Compound & Space group & Method & Remark & Result \\
\hline
Y7ScO4 & C2 & PBEsol & - & calculated E$_{gap}$ 0.0 eV \\
intermetallic Rh$_{2}$CuPb & #225 & optB86b-vdW & without LO-TO splitting & highest Γ-point phonon frequency 182 cm-1 \\
As2 In5 P1 Sb2 & #12 & PBEsol & - & V/N 24 A^3/atom \\
Br1 Cl3 K1 Na2 Tl1 & #6 & HSE06 & - & calculated E$_{gap}$ 4.5 eV \\